Calculated properties

NbScGe (P4/nmm)
functional: r²SCAN
remark: metallic, and in good metals electrons carry most of the heat
K/G: 2.73
longitudinal sound velocity: 5.40 km s⁻¹
vt: 2.68 km s⁻¹
average sound velocity: 3.01 km s⁻¹
Debye temperature: 335 K
lower limit of lattice thermal conductivity: 0.84 W/(m·K)

C9H10BrNO4S (P-1)
functional: r2SCAN+rVV10
K/G: 2.79
longitudinal sound velocity: 3.13 km s⁻¹
vt: 1.54 km s⁻¹
average sound velocity: 1.73 km s⁻¹
Debye temperature: 236 K
lower limit of lattice thermal conductivity: 0.72 W/(m·K)

SrTeO4 (I4_1/a)
functional: r²SCAN
K/G: 2.03
longitudinal sound velocity: 4.86 km s⁻¹
vt: 2.65 km s⁻¹
average sound velocity: 2.95 km s⁻¹
Debye temperature: 358 K
lower limit of lattice thermal conductivity: 0.93 W/(m·K)

Ag4HgCl7 (P-1)
functional: r2SCAN+rVV10
remark: metallic, and in good metals electrons carry most of the heat
K/G: 3.50
longitudinal sound velocity: 2.90 km s⁻¹
vt: 1.32 km s⁻¹
average sound velocity: 1.49 km s⁻¹
Debye temperature: 156 K
lower limit of lattice thermal conductivity: 0.38 W/(m·K)

InZnSc3 (Cmcm)
functional: r²SCAN
remark: metallic, and in good metals electrons carry most of the heat
K/G: 1.79
longitudinal sound velocity: 5.06 km s⁻¹
vt: 2.86 km s⁻¹
average sound velocity: 3.18 km s⁻¹
Debye temperature: 341 K
lower limit of lattice thermal conductivity: 0.78 W/(m·K)

V4Mn3Ir (Pmmm)
functional: r²SCAN
remark: metallic, and in good metals electrons carry most of the heat
K/G: 1.45
longitudinal sound velocity: 5.33 km s⁻¹
vt: 3.19 km s⁻¹
average sound velocity: 3.53 km s⁻¹
Debye temperature: 440 K
lower limit of lattice thermal conductivity: 1.1 W/(m·K)

AlFe9La2 (Cmmm)
functional: r²SCAN
remark: metallic, and in good metals electrons carry most of the heat
K/G: 2.36
longitudinal sound velocity: 4.61 km s⁻¹
vt: 2.40 km s⁻¹
average sound velocity: 2.69 km s⁻¹
Debye temperature: 318 K
lower limit of lattice thermal conductivity: 0.83 W/(m·K)

Na2Zn2Si2O7 (Ama2)
functional: r²SCAN
K/G: 1.72
longitudinal sound velocity: 5.91 km s⁻¹
vt: 3.39 km s⁻¹
average sound velocity: 3.76 km s⁻¹
Debye temperature: 485 K
lower limit of lattice thermal conductivity: 1.3 W/(m·K)